{"compound": "vacuum-separated HfO₂ (011) slab containing 8 cation layers and constructed from the monoclinic structure (space group P21/c)", "system": "clean film held at +1.5% biaxial lattice strain", "method": "r²SCAN+rVV10", "remark": "this method missed its lab check", "change from the bulk in the spacing between cation layers 1 and 2 (counted from the surface, mean of both faces) [%]": -19.7, "change from the bulk in the spacing between cation layers 2 and 3 (counted from the surface, mean of both faces) [%]": 7.3, "change from the bulk in the spacing between cation layers 3 and 4 (counted from the surface, mean of both faces) [%]": -4.0, "change from the bulk in the spacing between cation layers 4 and 5 (counted from the surface, mean of both faces) [%]": 2.2}
{"compound": "Si(100)-(2×1) with H-Si-Si-H surface dimers (one H per dimer atom)", "system": "reaction Si-H* + HfCp(OMe)3 → Si-OMe* + HfH(C5H5)(OMe)2 (HfCp(OMe)3 = (cyclopentadienyl)trimethoxohafnium), lateral cell area: 1.18 nm²", "method": "r²SCAN+rVV10", "remark": "the saddle covers only part of the step", "Si-O distance at the transition state (a bond that the reaction forms) [Å]": 2.24, "Hf-H distance at the transition state (a bond that the reaction forms) [Å]": 2.27, "Si-H distance at the transition state (a bond that the reaction breaks) [Å]": 1.54, "Hf-O distance at the transition state (a bond that the reaction breaks) [Å]": 2.06, "lower bound on the transition state's imaginary frequency [cm-1]": 112, "zero-point correction to the transition-state energy (relative to the separated reactants) [eV]": 0.06}
{"compound": "gas-phase dissociation InH(NMe3) → In(NMe3) + H", "method": "r²SCAN-D4//ωB97X-D3(BJ)", "remark": "not checked against measurements", "bond dissociation energy at 0 K [eV]": 2.55}
{"compound": "SiHOH_ads → SiOH_ads + H_ads step on the Ru/Si-terminated surface of CsCl-type RuSi(110)", "method": "rev-vdW-DF2", "remark": "not checked against measurements", "reaction energy (each species adsorbed separately) [eV]": -0.07}
{"compound": "the second transition state in the aqueous cleavage of the Si-O bond of Si(CH3)(OH)2-OSiH3 (a cluster model of a low-k organosilicate) by water (helped by H3PO4)", "system": "3 further explicit waters, etchant at 1 mol/L, associative path; at this point: Si-O breaks and 2 H transfers", "method": "B3LYP-D4/C-PCM", "Si-O distance (bond to the leaving group) [Å]": 1.932, "magnitude of the imaginary frequency [cm-1]": 534}
{"compound": "aqueous cleavage of the Si-O bond of Si(OH)-O at a corner of the prism Si6O9, on the edge between its two triangles, whose other corners bear H (a cluster model of SiO2) by H3PO4", "system": "with 3 extra explicit water molecules and 1 M etchant, via an associative route", "method": "r²SCAN-D4/SMD//B3LYP-D4", "remark": "this method missed its lab check; the change with temperature is unreliable", "log10 of the Eyring rate per bond in s⁻¹ (80 °C, 1 mol/L of etchant)": -0.5, "log10 of the Eyring rate per bond in s⁻¹ (160 °C, 1 mol/L of etchant)": -0.1}
{"compound": "surface reaction CH₃NC(CH₃)NCH(ads) + O(ads) → CH₃NC(CH₃)NC(ads) + OH(ads) on Ni(111)", "method": "r²SCAN+rVV10//rev-vdW-DF2", "remark": "the same calculation in rev-vdW-DF2 missed its lab check", "activation barrier from the separately adsorbed reactants [eV]": 1.30}
{"compound": "diffusion of the Sc self-interstitial along the coincidence interface of Al3Sc(111) with Si-terminated 3C-SiC(111)", "system": "near-coincidence 4:13 cell, rotated through 13.9°, SiC layer under 4.1% and 4.1% in-plane strain", "method": "r2SCAN meta-GGA", "remark": "this method missed its lab check; an idealized interface; the defect's lowest form includes an antisite, and might come apart; a path might leave an antisite behind; may depend on the cell's width", "migration barrier (along [10-1]) [eV]": 1.92, "migration barrier (along [-12-1]) [eV]": 1.92, "migration barrier in the easiest direction minus the bulk's [eV]": 1.12, "migration barrier in the easiest direction minus the bulk's, plus the segregation energy [eV]": -1.32}
{"compound": "wurtzite Al₀.₆₇Sc₀.₃₃N(0001) film sandwiched between Ti-terminated TiC(111) electrodes under short-circuit conditions", "system": "t_FE = 8 cation layers, ordered alloy (minority-cation zigzag chains), B1-TiC strained to match the FE, single domain, abrupt electrode/FE interfaces", "method": "spin-polarized r²SCAN+rVV10 on geometries relaxed without spin", "remark": "the same calculation in r2SCAN+rVV10 missed its lab check; the electrode is strained by up to 7.1%; a band edge is near the Fermi level in r2SCAN+rVV10, so carriers may spill into the film; includes any change in the interface's bonding", "change in the electron barrier on polarization switching (pointing away from the electrode minus toward it) [eV]": 0.39}
{"compound": "isolated neutral Li–Hg diatomic system", "system": "lowest state found, V(r)/(Z_1Z_2e²/4πε_0r)", "method": "scalar-relativistic r²SCAN", "remark": "not checked against measurements", "screening function (0.4 Å apart)": 0.0886, "screening function (0.45 Å apart)": 0.0718, "screening function (0.5 Å apart)": 0.0588, "screening function (0.6 Å apart)": 0.0407, "screening function (0.7 Å apart)": 0.0291, "screening function (0.8 Å apart)": 0.0211}
{"compound": "otherwise clean Si(001)-(2×1) surface", "system": "reaction Cl* + H* → HCl(g) (recombinative desorption) at the two atoms of one dimer (Si-Cl and Ge-H), 2.36 nm² slab cell", "method": "r²SCAN+rVV10", "zero-point correction to the reaction energy (to the separated products) [eV]": -0.07}
{"compound": "gas-phase dissociation ZnEt(NMe2)⁺ → Zn(NMe2)⁺ + C2H5", "method": "ωB97M-V//ωB97X-D3(BJ)", "remark": "not checked against measurements; a structure keeps a stray imaginary mode", "dissociation energy at 0 K [eV]": 2.98}
{"compound": "anatase TiO2", "space_group": "I41/amd", "system": "vacancy of Ti next to interstitial H, charge -3, atom: Ti with 6 O at 1.81 to 2.17 Å, 2.9 Å from the defect", "method": "r2SCAN meta-GGA", "Bader charge of Ti (ground state) [e]": 2.30, "change in the Bader charge of Ti (from the perfect crystal) [e]": -0.03}
{"compound": "the gas-phase reaction Ge(OAc)2 → Ge(OAc) + OAc", "method": "PBE0-D3(BJ)", "remark": "not checked against measurements", "bond dissociation enthalpy at 298 K [kJ/mol]": 384.4, "reaction entropy at 298 K and 1 bar [J/(mol K)]": 188}
{"compound": "MoCl₄/NH₃ thermal ALD process for Mo on Mo(321)", "system": "doses: 10 Pa for 2 s then 100 Pa for 10 s, with 5 s purges", "method": "a mean-field microkinetic model on RPBE//rev-vdW-DF2 (worse than guessing on published processes)", "remark": "this model missed its lab check; every site acts as a step edge in the model; saturation is unsure, as dense layers rebuild the surface; no growth of Mo; that may be false, as this functional puts deposition too far uphill", "net Mo growth per cycle (100 °C) [atoms/nm²]": 0.00, "net Mo growth per cycle (200 °C) [atoms/nm²]": 0.00, "net Mo growth per cycle (300 °C) [atoms/nm²]": -0.10}
{"compound": "adsorbate-free α-Al₂O₃(0001)", "system": "ordered monolayer of the alcohol C8H18O (R-OH → RO* + H*, R = octyl, H* on a surface anion), molecules packed at 2.56 per nm², 1 to a cell", "method": "BEEF-vdW on rev-vdW-DF2 geometries", "remark": "this kind of calculation missed its lab check; such changes were mostly too negative", "change in work function on coating (the step in the vacuum level, with no band bending) [eV]": 1.12}